Computed values

bare a-InGaZnO4, Cl atom (bonded to Ga of the surface) of reacted BCl3 (split into BCl2 (on O and Zn) and Cl (on Ga)), adsorption density 0.86 nm⁻²; r2SCAN+rVV10 (remark: one small patch, and a learned potential made the glass; other products may be lower); Cl–Ga bond length to the surface: 2.13 Å; height above the topmost non-hydrogen atom of the adsorbate-free surface: -0.1 Å
α-quartz SiO2 (P3221), As on Si's site, charge 0, spin 1/2, about C2 symmetry; r2SCAN on HSE06 geometries (remark: this charge is never the stable one); total net spin on arsenic atoms: 0.39 electrons; total net spin on oxygen atoms: 0.60 electrons; total net spin on silicon atoms: 0.01 electrons